According to r2SCAN+rVV10//rev-vdW-DF2, Cu15Si4 in I-43d (remark: not checked against measurements) has a Gibbs free energy of formation at 200 °C (harmonic approximation) of -0.106 eV atom⁻¹, a Gibbs free energy of formation at 300 °C (harmonic approximation) of -0.110 eV atom⁻¹ and a Gibbs free energy of formation at 400 °C (harmonic approximation) of -0.113 eV atom⁻¹. At the optB88-vdW//rev-vdW-DF2 level, MoOF4 in P2_1/c (remark: not checked against measurements; has imaginary modes) shows a formation free energy at 200 °C, harmonic approximation, from elemental solid Mo plus O2 and F2 gases at 1 and 1 bar respectively of -2.268 eV atom⁻¹, a formation free energy at 300 °C, harmonic approximation, from elemental solid Mo plus O2 and F2 gases at 1 and 1 bar respectively of -2.205 eV atom⁻¹ and a formation free energy at 400 °C, harmonic approximation, from elemental solid Mo plus O2 and F2 gases at 1 and 1 bar respectively of -2.143 eV atom⁻¹. According to r2SCAN+rVV10//rev-vdW-DF2, hP12-WB2 in P6_3/mmc (remark: not checked against measurements) has a Gibbs free energy of formation at 200 °C (harmonic approximation) of -0.349 eV atom⁻¹, a Gibbs free energy of formation at 300 °C (harmonic approximation) of -0.350 eV atom⁻¹ and a Gibbs free energy of formation at 400 °C (harmonic approximation) of -0.351 eV atom⁻¹. According to r2SCAN+rVV10//rev-vdW-DF2, W2B in I4/mcm (remark: not checked against measurements) has a Gibbs free energy of formation at 200 °C (harmonic approximation) of -0.295 eV atom⁻¹, a Gibbs free energy of formation at 300 °C (harmonic approximation) of -0.297 eV atom⁻¹ and a Gibbs free energy of formation at 400 °C (harmonic approximation) of -0.300 eV atom⁻¹. According to optB88-vdW//rev-vdW-DF2, gamma-ZrH (remark: not checked against measurements) has a Gibbs formation energy at 200 °C under 1 bar H2, from solid Zr, harmonic phonons of -0.256 eV atom⁻¹, a Gibbs formation energy at 300 °C under 1 bar H2, from solid Zr, harmonic phonons of -0.219 eV atom⁻¹ and a Gibbs formation energy at 400 °C under 1 bar H2, from solid Zr, harmonic phonons of -0.181 eV atom⁻¹. At the rev-vdW-DF2 level, Pd2Si in P-62m (remark: not checked against measurements; counts from a falsely ferromagnetic state of an element) shows a Gibbs free energy of formation at 200 °C (harmonic approximation) of -0.686 eV atom⁻¹, a Gibbs free energy of formation at 300 °C (harmonic approximation) of -0.690 eV atom⁻¹ and a Gibbs free energy of formation at 400 °C (harmonic approximation) of -0.693 eV atom⁻¹. At the RPBE//rev-vdW-DF2 level, C49 HfSi2 in Cmcm (remark: not checked against measurements) shows a Gibbs free energy of formation at 200 °C (harmonic approximation) of -0.519 eV atom⁻¹, a Gibbs free energy of formation at 300 °C (harmonic approximation) of -0.518 eV atom⁻¹ and a Gibbs free energy of formation at 400 °C (harmonic approximation) of -0.516 eV atom⁻¹. According to optB88-vdW//rev-vdW-DF2, brookite TiO2 in Pbca (remark: not checked against measurements) has a Gibbs formation energy at 200 °C under 1 bar O2, from solid Ti, harmonic phonons of -2.995 eV atom⁻¹, a Gibbs formation energy at 300 °C under 1 bar O2, from solid Ti, harmonic phonons of -2.932 eV atom⁻¹ and a Gibbs formation energy at 400 °C under 1 bar O2, from solid Ti, harmonic phonons of -2.871 eV atom⁻¹.